Simulation summary

Q: What does r2SCAN+rVV10 give for Ca2Y3Te4Cl2 (space group P-3m1)?
A: The optical transmission window width above the lowest-energy plasmon is 0.00 eV, the photon-energy span of the hyperbolic band is 0.46 eV, the metric chroma (C*) is 20, the CIE L* is 33, the a* (CIE 1976 L*a*b*) is 15 and the b* component in CIE L*a*b* color space is -13.

Q: What does r2SCAN+rVV10 give for Rb₃Cu₅Se₅ (space group Imm2, no. 44)?
A: The optical transmission window width above the lowest-energy plasmon is 0.24 eV, the photon-energy span of the hyperbolic band is 0.39 eV, the metric chroma (C*) is 3, the CIE L* is 45, the a* (CIE 1976 L*a*b*) is 3 and the b* component in CIE L*a*b* color space is -2.